Computed values

With LDA, we obtain for TaNbRu6 (P4/mmm) (remark: doubtful: it includes the strain energy of another functional's geometry) a mixing enthalpy with respect to Pm-3m NbRu3 and Pm-3m TaRu3 of -0.611 meV/atom.